DFT results

Nb3CN2 (010) (space group #38), thickness t = 4.6 Å by DFT (PBEsol) => calculated band gap 0.0 eV
vanadium (110) (space group #229), thickness t = 10.6 Å by WC => density of states within about 0.2 eV of the Fermi level 1.688 states/eV per atom
Ni6CuIn5 (space group Pmm2) by DFT (PBEsol) => lattice constant a 4.227 Å, lattice constant b 5.145 Å, lattice constant c 8.897 Å
MnP-type WP (space group Pnma), (001) surface, 6.3 Å film by DFT (PBE) => surface energy 2.2 J/m2